Simulation summary

- Au<sub>2</sub>Cd<sub>2</sub>TiZr<sub>3</sub> (P2<sub>1</sub>/m): r2SCAN mean separation ⟨d⟩ between titanium and its 9 closest neighbors 2.947 Å, mean separation ⟨d⟩ between zirconium and its 9 closest neighbors 3.042 Å